First-principles data

Task: estimate the PBEsol+DMFT result for Y2NiN2 (space group I4/mmm, no. 139).
Answer: largest lasting moment of a d shell in the paramagnet 0.023 μB and largest instantaneous moment of a d shell 0.876 μB

Task: estimate the PBEsol+DMFT result for the (10-10) surface of Ti2Co3Ga (space group P-3m1) (3.5 Å film).
Answer: largest lasting moment of a d shell in the paramagnet 0.618 μB, largest instantaneous moment of a d shell 1.627 μB and mass enhancement of the quasiparticles 1.603

Q: What does PBEsol+DMFT give for Cd_Sn in Mn3Sn (space group P63/mmc, no. 194) (substitution level 1/6)?
A: The largest lasting moment of a d shell in the paramagnet is 2.051 μB and the largest instantaneous moment of a d shell is 2.708 μB.

Q: What does PBEsol+DMFT give for Mn_V in B2 VRu (25% Mn doping)?
A: The largest lasting moment of a d shell in the paramagnet is 3.432 μB and the largest instantaneous moment of a d shell is 3.636 μB.

Task: estimate the PBEsol+DMFT result for MgVO2 (space group C2/m).
Answer: largest lasting moment of a d shell in the paramagnet 2.879 μB and largest instantaneous moment of a d shell 2.961 μB

Q: What does PBEsol+DMFT give for VCr2 (space group I4/mmm, no. 139)?
A: The largest lasting moment of a d shell in the paramagnet is 0.103 μB, the largest instantaneous moment of a d shell is 1.928 μB and the mass enhancement of the quasiparticles is 1.206.

Task: estimate the PBEsol+DMFT result for L12 MnNi3 (space group Pm-3m).
Answer: largest lasting moment of a d shell in the paramagnet 3.337 μB and largest instantaneous moment of a d shell 3.540 μB

Task: estimate the PBEsol+DMFT result for Co5Ag3 (space group P3m1, no. 156).
Answer: largest lasting moment of a d shell in the paramagnet 1.590 μB and largest instantaneous moment of a d shell 1.860 μB

Task: estimate the PBEsol+DMFT result for Co3Pt2Al (space group P4/mmm, no. 123).
Answer: largest lasting moment of a d shell in the paramagnet 1.511 μB, largest instantaneous moment of a d shell 1.886 μB and mass enhancement of the quasiparticles 2.734

Task: estimate the PBEsol+DMFT result for V2GaC (space group P63/mmc, no. 194).
Answer: largest lasting moment of a d shell in the paramagnet 0.151 μB and largest instantaneous moment of a d shell 1.794 μB

Q: What does PBEsol+DMFT give for Y3Rh2AgIn3 (space group P31m)?
A: The largest lasting moment of a d shell in the paramagnet is 0.033 μB and the largest instantaneous moment of a d shell is 1.171 μB.

Q: What does PBEsol+DMFT give for S_O (site 3 of 4) in K6CuSi2O8 (space group P-1, no. 2) (12.5% S doping)?
A: The largest lasting moment of a d shell in the paramagnet is 0.736 μB and the largest instantaneous moment of a d shell is 0.881 μB.

Task: estimate the PBEsol+DMFT result for the (100) surface of GdNiO3 (space group Pnma) (8.2 Å film).
Answer: largest lasting moment of a d shell in the paramagnet 0.927 μB and largest instantaneous moment of a d shell 1.394 μB

Task: estimate the PBEsol+DMFT result for Ta3NbCo12 (space group Cmmm, no. 65).
Answer: largest lasting moment of a d shell in the paramagnet 0.223 μB and largest instantaneous moment of a d shell 1.724 μB

Task: estimate the PBEsol+DMFT result for V substituting for Si in 3C-SiC (space group F-43m) (6.25% V).
Answer: largest lasting moment of a d shell in the paramagnet 1.065 μB and largest instantaneous moment of a d shell 1.812 μB

Q: What does PBEsol+DMFT give for Mg3MoN3 (space group Cmcm)?
A: The largest lasting moment of a d shell in the paramagnet is 0.067 μB, the largest instantaneous moment of a d shell is 1.686 μB and the mass enhancement of the quasiparticles is 1.107.

Q: What does PBEsol+DMFT give for FeAl (space group Pm-3m)?
A: The largest lasting moment of a d shell in the paramagnet is 0.571 μB and the largest instantaneous moment of a d shell is 1.726 μB.

Q: What does PBEsol+DMFT give for Fe_Ga⁰ in FeGa4 (space group Im-3m, no. 229) (supercell size: 25 atoms)?
A: The largest lasting moment of a d shell in the paramagnet is 2.052 μB and the largest instantaneous moment of a d shell is 2.361 μB.

Task: estimate the PBEsol+DMFT result for Si_W⁰ in ZrWCoSi2 (space group I-4m2, no. 119) (supercell size: 25 atoms).
Answer: largest lasting moment of a d shell in the paramagnet 0.962 μB and largest instantaneous moment of a d shell 1.632 μB

Q: What does PBEsol+DMFT give for La3CrAl3Ge2 (space group P31m, no. 157)?
A: The largest lasting moment of a d shell in the paramagnet is 3.258 μB and the largest instantaneous moment of a d shell is 3.539 μB.

Q: What does PBEsol+DMFT give for V substituting for Bi in rhombohedral Bi2Se3 (space group R-3m) (1 in 14)?
A: The largest lasting moment of a d shell in the paramagnet is 2.306 μB and the largest instantaneous moment of a d shell is 2.604 μB.

Task: estimate the PBEsol+DMFT result for a (001) slab of ScTiSi (thickness t ≈ 7 Å (ordered-cell indices)).
Answer: largest lasting moment of a d shell in the paramagnet 0.300 μB, largest instantaneous moment of a d shell 1.654 μB and mass enhancement of the quasiparticles 1.268

Q: What does PBEsol+DMFT give for Ru2Al3 (space group I4/mmm, no. 139)?
A: The largest lasting moment of a d shell in the paramagnet is 0.046 μB and the largest instantaneous moment of a d shell is 1.365 μB.

Q: What does PBEsol+DMFT give for MgFe2 (space group Fd-3m)?
A: The largest lasting moment of a d shell in the paramagnet is 1.746 μB and the largest instantaneous moment of a d shell is 2.320 μB.